DFT results

| formula | system | method | remark | quadrupole coupling C_Q of ¹¹⁵In [MHz] | field-gradient asymmetry η |
|---|---|---|---|---|---|
| a-InGaZnO₄ (cooling rate 3 K/ps) | In atom (bonded to 6 O at 2.11 to 2.51 Å), defect-free, melt-quenched sample 5 | r²SCAN | such values missed their lab check, which had only other elements; a learned potential made the glass | 265 | 0.74 |